Formula  Symmetry  Method  Result
C7H5CuN3O2  Pnma  r2SCAN+rVV10  ⟨μ$_{spin}$(Cu)⟩ including induced moments 1 μB
ZnCoMnF$_6$  P$\bar{3}$1c  r2SCAN+U  ⟨μ$_{spin}$(Co)⟩ including induced moments 3 μB; ⟨μ$_{spin}$(Mn)⟩ including induced moments 5 μB
ordered K$_{0.5}$Li$_{0.5}$FeP  P4mm  DFT (r2SCAN)  ⟨μ$_{spin}$(Fe)⟩ including induced moments 2.73 μB
Tl$_2$MnTeO$_6$  P$\bar{3}$1c  r2SCAN+U+rVV10  ⟨μ$_{spin}$(Mn)⟩ including induced moments 3 μB
RbGdBeSe$_3$  Cmcm  r2SCAN+rVV10  ⟨μ$_{spin}$(Gd)⟩ including induced moments 7 μB
BaFe(SeO4)2  P-1  r2SCAN+U  ⟨μ$_{spin}$(Fe)⟩ including induced moments 4 μB
Ba$_2$SrReO$_6$  R$\bar{3}$  DFT (r2SCAN)  ⟨μ$_{spin}$(Re)⟩ including induced moments 1 μB
Tl$_2$TcBr$_4$Cl$_2$  C2/m  r2SCAN+rVV10  ⟨μ$_{spin}$(Tc)⟩ including induced moments 3 μB
Mg$_5$FeO$_6$  C2/m  r2SCAN+U  ⟨μ$_{spin}$(Fe)⟩ including induced moments 4 μB
Eu(OH)I  C2/m  r2SCAN+U  ⟨μ$_{spin}$(Eu)⟩ including induced moments 6.98 μB
Ba$_3$NiO$_5$  I4/mcm  DFT (r2SCAN)  ⟨μ$_{spin}$(Ni)⟩ including induced moments 3.98 μB
Ba$_2$TaMoO$_6$  Fm$\bar{3}$m  DFT (r2SCAN)  ⟨μ$_{spin}$(Mo)⟩ including induced moments 2.83 μB
RbIrWO6  Imma  DFT (r2SCAN)  ⟨μ$_{spin}$(Ir)⟩ including induced moments 1.63 μB
AuRhF5  C2/c  DFT (r2SCAN)  ⟨μ$_{spin}$(Au)⟩ including induced moments 1 μB
V$_4$MoFe  P4/mmm  DFT (r2SCAN)  ⟨μ$_{spin}$(Fe)⟩ including induced moments 1.87 μB
NbCrMn$_4$  F$\bar{4}$3m  DFT (r2SCAN)  ⟨μ$_{spin}$(Cr)⟩ including induced moments 3.23 μB; ⟨μ$_{spin}$(Mn)⟩ including induced moments 2.5 μB